First-principles data

Formula & Case & Method & ¹⁷O HFC principal value A$_{ii}$ (lowest in magnitude) [MHz] & Oxygen-17 hyperfine interaction tensor eigenvalue with the middle absolute value [MHz] & ¹⁷O principal hyperfine coupling constant (largest in magnitude) [MHz] & Core-polarization contribution to the ¹⁷O isotropic hyperfine coupling constant [MHz] \\
\hline
alpha-Al$_{2}$O$_{3}$ & Y on the Al site next to C on the Al site, charge 0, spin 1/2, about C1 symmetry, nucleus: O with 1 C at 1.39 Å and 3 Al at 1.99 to 2.20 Å, 1.39 Å from the atom with the most spin & DFT-HSE06 & -1.03 & -3.71 & -43.9 & 8.42 \\